First-principles data

r2SCAN + transition-state theory with a kT/h prefactor gives oxygen vacancy near the a-SiO₂/a-InGaZnO₄ interface (model 2) (1.8 Å into the amorphous SiO2 from interface 1, total charge 0, reaction: Si-Si + NH3 → Si-NH2 + H-Si) (remark: one path at one site in one model; may include a change elsewhere in the stack; more than one step, with one saddle converged; not checked against measurements) a log10 of the ZPE-corrected forward rate constant in s⁻¹ at 125 °C of 6.9, a log10 of the ZPE-corrected forward rate constant in s⁻¹ at 400 °C of 9.6, a common logarithm of the zero-point-corrected back-reaction rate in s⁻¹ at 125 °C of -21.2 and a common logarithm of the zero-point-corrected back-reaction rate in s⁻¹ at 400 °C of -7.0.
r2SCAN + transition-state theory with a kT/h prefactor gives an O vacancy near the interface of SiO₂ on the (0001) and (000-1) faces of 4H-SiC (0.4 Å into the amorphous SiO2 from interface 2, the C face, (000-1), of 4H-SiC against SiO2, total charge 0, reaction: Si-C + H2O → Si-OH + H-C) (remark: one path at one site in one model; not checked against measurements) a log10 of the ZPE-corrected forward rate constant in s⁻¹ at 125 °C of 10.1, a log10 of the ZPE-corrected forward rate constant in s⁻¹ at 400 °C of 11.5, a common logarithm of the zero-point-corrected back-reaction rate in s⁻¹ at 125 °C of -27.0 and a common logarithm of the zero-point-corrected back-reaction rate in s⁻¹ at 400 °C of -10.5.
r2SCAN+rVV10 + transition-state theory with a kT/h prefactor predicts that a threefold-coordinated Si atom (O_3≡Si•) near the interface of SiO₂ on Si(001) (model 3) (3.6 Å into the amorphous SiO2 from interface 2, total charge 0, reaction: Si-H + H′2 → Si-H′ + HH′) (remark: one path at one site in one model; the same calculation in HSE06 missed its lab check) has a log10 of the ZPE-corrected forward rate constant in s⁻¹ at 125 °C of -16.6, a log10 of the ZPE-corrected forward rate constant in s⁻¹ at 400 °C of -4.3, a common logarithm of the zero-point-corrected back-reaction rate in s⁻¹ at 125 °C of -20.9 and a common logarithm of the zero-point-corrected back-reaction rate in s⁻¹ at 400 °C of -6.9.
HISS + transition-state theory with a kT/h prefactor predicts that an undercoordinated Si atom with a dangling bond and bonds to one Ge and two Si near the interface of nitrogen-incorporated SiO₂ on Si₀.₇₅Ge₀.₂₅(110) constrained in plane to the Si lattice (0.6 Å into the Si0.75Ge0.25 from interface 1, total charge 0, reaction: Si• + H2 → Si-H + H) (remark: one path at one site in one model; the released atom ends up bonded, not free; an end point may not be fully relaxed; more than one step, with one saddle converged; the same calculation in HSE06 missed its lab check) has a log10 of the ZPE-corrected forward rate constant in s⁻¹ at 125 °C of 1.8 and a log10 of the ZPE-corrected forward rate constant in s⁻¹ at 400 °C of 6.6.